Simulation summary

r2SCAN run on Al2GaCu3O6 (P-3m1, trigonal) finished: theoretical density = 5.55 g/cm^3, energy above the convex hull of competing phases = 9 meV/atom, cohesive energy (E_coh) = 5.25 eV/atom
HSE06 with spin-orbit coupling where it matters, averaged at 300 K, over all directions run on ordered In0.5Al0.5O (Fd-3m, cubic) finished: average hole effective mass (HSE06) = 0.27 m_0
r2SCAN+DMFT at 600 K with a fixed double counting run on ScMnCo4Al2 (P4/mmm), double counting: fixed, bands: r2scan, kelvin: 600 (remark: sensitive to the assumed scattering) finished: DMFT power factor in the paramagnetic state at 600 K = 4.3 μW/(cm K²)
r2SCAN run on WTa2B2 (P4/mbm, tetragonal) finished: V/N = 12.2 A^3/atom
r2SCAN run on K2IrTaO6 (Fm-3m), (211) surface finished: surface energy γ = 1.16 J m⁻²
r2SCAN with the coupling to phonons run on NbTi4C3N2 (C2/m, monoclinic) finished: r2SCAN electronic specific heat coefficient γ, including any spin-orbit correction = 12.00 mJ/(mol K²)
r2SCAN+rVV10 run on ZrSe2O6 (R-3, rhombohedral) finished: K0 = 18 GPa
r2SCAN run on forsterite (Mg2SiO4) (Pnma) finished: MFP below which phonons contribute 50% of κ_lat at 300 K (r²SCAN, BTE) = 29.7 nm, proportion of heat-carrying phonon scattering due to four-phonon interactions in an r2SCAN BTE calculation at 300 K = 4.0 %
r2SCAN run on IrOs3B4 (P-6m2, hexagonal) finished: E_f = -0.23 eV/atom
Meep, on r2SCAN+D4 with the gap of G₀W₀@r2SCAN run on Li2Ag4Te3 (P-3m1), gap: G0W0, wavelength: 248, period: 100, width: 30, height: 150 finished: wire-grid polarizer extinction ratio at 248 nm = 40.1 dB, pass-axis transmittance of the wire grid at 248 nm = 42 %
r2SCAN run on SnRbGe2As3 (Pnma, orthorhombic) finished: E_f = -0.28 eV/atom
r2SCAN+rVV10 run on Y4N3Br (P3m1, trigonal) finished: E_f = -1.84 eV/atom